Simulation summary

We ran DFT (r2SCAN) on an In atom (bonded to 6 O; 2.59 Å from the defect) at interstitial H (charge +1; as a hydroxyl; nearest metals Zn at 2.2 Å, In at 2.6 Å, Ga at 2.7 Å, In at 2.8 Å and Ga at 2.9 Å) in amorphous form of InGaZnO₄ (remark: not checked against measurements; a learned potential made the glass; without the cell's charged background, about 0.2 eV higher per unit of positive charge; with the core hole its sign may differ) and found that its initial-state In 1s binding-energy shift (relative to its element's mean in the defect-free film) is 0.33 eV and its initial-state In 1s binding-energy shift (relative to the same atom without the defect) is -0.01 eV.
We ran DFT (r2SCAN) on an In atom (bonded to 6 O; to 5 O without the defect; 3.44 Å from the defect) at interstitial H (charge -1; as a hydroxyl; nearest metals Zn at 2.3 Å, Zn at 2.3 Å, Zn at 2.5 Å, In at 2.6 Å and Ga at 2.7 Å) in amorphous phase of In-Ga-Zn-O with 5:1:6 cation stoichiometry (remark: not checked against measurements; a learned potential made the glass; it may ionize in a larger cell; metals trap two of the electrons, and in HSE06 such forms are almost never as stable as charge +1; includes a lasting rearrangement of the glass; without the cell's charged background, about 0.2 eV higher per unit of positive charge; with the core hole its sign may differ) and found that its initial-state In 1s binding-energy shift (relative to its element's mean in the defect-free film) is -0.27 eV and its initial-state In 1s binding-energy shift (relative to the same atom without the defect) is -0.31 eV.
When an In atom (bonded to 5 O; 3.12 Å from the defect) at interstitial H (charge -1; as a hydroxyl; nearest metals Zn at 2.6 Å, In at 2.7 Å, In at 2.8 Å, Zn at 2.9 Å and In at 3.1 Å) in amorphous indium zinc oxide with an atomic In:Zn ratio of 2:1 is calculated with DFT (r2SCAN) (remark: not checked against measurements; a learned potential made the glass; it may ionize in a larger cell; metals trap two of the electrons, and in HSE06 such forms are almost never as stable as charge +1; without the cell's charged background, about 0.2 eV higher per unit of positive charge; with the core hole its sign may differ), the initial-state In 1s binding-energy shift (relative to its element's mean in the defect-free film) is 0.05 eV and the initial-state In 1s binding-energy shift (relative to the same atom without the defect) is 0.13 eV.
When an In atom (bonded to 5 O; 3.92 Å from the defect) at an O vacancy holding two H (charge 0; as two H on metals; the missing O was bonded to 2 In and 1 Ga; nearest metals Ga at 1.9 Å, In at 2.1 Å, In at 2.2 Å, Ga at 3.6 Å and In at 3.7 Å) in amorphous indium gallium oxide with an atomic In:Ga ratio of 1:1 is calculated with DFT (r2SCAN) (remark: not checked against measurements; a learned potential made the glass; with the core hole its sign may differ), the initial-state In 1s binding-energy shift (relative to its element's mean in the defect-free film) is 0.09 eV and the initial-state In 1s binding-energy shift (relative to the same atom without the defect) is -0.07 eV.
When an In atom (bonded to 5 O; 3.40 Å from the defect) at an O vacancy holding two H (charge +2; as one H on metal and a hydroxyl; the missing O was bonded to 1 In and 3 Zn; nearest metals Zn at 1.9 Å, Zn at 2.0 Å, Zn at 2.4 Å, In at 2.6 Å and Ga at 3.1 Å) in amorphous phase of In-Ga-Zn-O with 1:1:4 cation stoichiometry is calculated with DFT (r2SCAN) (remark: not checked against measurements; a learned potential made the glass; without the cell's charged background, about 0.2 eV higher per unit of positive charge; with the core hole its sign may differ), the initial-state In 1s binding-energy shift (relative to its element's mean in the defect-free film) is 0.66 eV and the initial-state In 1s binding-energy shift (relative to the same atom without the defect) is 0.01 eV.
When an In atom (bonded to 5 O; 3.18 Å from the defect) at an O vacancy holding one H (charge +1; as H on metal; the missing O was bonded to 1 In and 3 Zn; nearest metals Zn at 2.0 Å, Zn at 2.1 Å, Zn at 2.4 Å, In at 2.5 Å and In at 3.0 Å) in amorphous phase of In-Ga-Zn-O with 3:1:1 cation stoichiometry is calculated with DFT (r2SCAN) (remark: not checked against measurements; a learned potential made the glass; without the cell's charged background, about 0.2 eV higher per unit of positive charge; with the core hole its sign may differ), the initial-state In 1s binding-energy shift (relative to its element's mean in the defect-free film) is 0.15 eV and the initial-state In 1s binding-energy shift (relative to the same atom without the defect) is -0.01 eV.
When an In atom (with a share of the trapped electrons; neighbours O at 2.15, 2.18, 2.21 and 2.29 Å; nearest metal In at 3.12 Å; 3.82 Å from the defect) at interstitial H (charge -1; as a hydroxyl; nearest metals In at 2.6 Å, In at 2.6 Å, In at 3.2 Å, Ga at 3.2 Å and In at 3.3 Å) in amorphous indium gallium oxide with an atomic In:Ga ratio of 3:1 is calculated with DFT (r2SCAN) (remark: not checked against measurements; a learned potential made the glass; it may ionize in a larger cell; metals trap two of the electrons, and in HSE06 such forms are almost never as stable as charge +1; without the cell's charged background, about 0.2 eV higher per unit of positive charge; with the core hole its sign may differ), the initial-state In 1s binding-energy shift (relative to its element's mean in the defect-free film) is 0.42 eV and the initial-state In 1s binding-energy shift (relative to the same atom without the defect) is 0.06 eV.
We ran DFT (r2SCAN) on an In atom (bonded to 5 O; 3.79 Å from the defect) at an O vacancy holding one H (charge +1; as H on metal; the missing O was bonded to 1 Ga and 2 Zn; nearest metals Zn at 1.7 Å, Zn at 1.8 Å, Ga at 2.6 Å, Zn at 3.1 Å and Ga at 3.2 Å) in amorphous In-Ga-Zn oxide (In:Ga:Zn = 1:1:2) (remark: not checked against measurements; a learned potential made the glass; without the cell's charged background, about 0.2 eV higher per unit of positive charge; with the core hole its sign may differ) and found that its initial-state In 1s binding-energy shift (relative to its element's mean in the defect-free film) is 0.00 eV and its initial-state In 1s binding-energy shift (relative to the same atom without the defect) is 0.05 eV.